DFT results

When rhombohedral Fe6Si in R-3m is calculated with DFT (r2SCAN), the average DOS within approximately ±0.4 eV of the Fermi level is 0.581 states/eV per atom, the electron spin polarization in an energy window around EF is -35.99 % and the max. atomic spin moment ms is 2.702 Bohr magnetons.
When a neutral Au-on-In antisite in Au2Zn2In in P4/mbm (30-atom cell) is calculated with DFT (r2SCAN), the average DOS within approximately ±0.4 eV of the Fermi level is 0.278 states/eV per atom.
We ran mBEEF on trigonal RaIrPtSe6 in P312 and found that its average DOS within approximately ±0.4 eV of the Fermi level is 0.766 states/eV per atom.
When orthorhombic Y4MnGe8 in Pmm2 is calculated with DFT (PBEsol), the average DOS within approximately ±0.4 eV of the Fermi level is 0.516 states/eV per atom, the electron spin polarization in an energy window around EF is -14.32 % and the max. atomic spin moment ms is 1.932 Bohr magnetons.